Nb4V2Mo3 in P-3m1 | DFT (r2SCAN) | volume 16.1 Å³ per atom
ordered In0.5Ga0.5Bi in I-42d, (110) face, 9.2 Å thick film | DFT (PBEsol) | EA 3.94 eV
ZnGaSnSb3 in Imm2, (010) face, 8.9 Å thick film | HSE12+SOC (remark: doubtful: this k-mesh is coarse for a metal) | EA 4.29 eV
H2Ti6O13 in C2/m, neutral vacant O site (Va_{O}) (site 4 of 7), 42-site supercell, all Δμ = 0 relative to the elemental phases | GAM (remark: doubtful: it includes the strain energy of another functional's geometry) | energy of formation 4.80 eV